Simulation summary

r2SCAN predicts that cubic Ti3InB (Pm-3m, No. 221) has a formation enthalpy of -0.47 eV/atom.
r2SCAN gives orthorhombic K2U7O22 (Pbam, No. 55) a convex hull distance ΔE_hull of 9 meV atom⁻¹, a cohesive energy per atom of 6.48 eV/atom, a mass density of 7.00 g/cc and a ΔE_f with SOC of -3.206 eV/atom.